Calculated properties

Task: estimate the ωB97X-D3(BJ) result for a gas-phase ligand-exchange intermediate (reactants GaH(CH3)2 + AlH3, products GaH2(CH3) + AlH2(CH3)) (total spin 0, having both the existing and the new bonds).
Answer: length of the Ga–C bond that is cleaved in the reaction 2.20 angstrom, MBO of the Ga–C bond that breaks in the reaction 0.50, length of the Al–H bond that is cleaved in the reaction 1.73 angstrom, MBO of the Al–H bond that breaks in the reaction 0.46, Ga-H bond distance (bond that forms during the reaction) 1.73 angstrom and MBO of the Ga–H bond that forms in the reaction 0.45

Q: What does ωB97X-D3(BJ) give for the gas-phase TS for protolytic formation of GaH2(CH3) from GaH(CH3)2 and H2 with release of CH4 (singlet-state reaction)?
A: The Ga-C distance (breaking bond) is 2.19 angstrom, the Ga–C Mayer BO (bond being broken) is 0.60, the breaking H–H bond length is 1.07 angstrom, the breaking H···H Mayer bond order is 0.39, the Ga···H separation in the nascent bond is 1.77 angstrom and the Mayer bond order (MBO) of the Ga–H bond being formed is 0.47.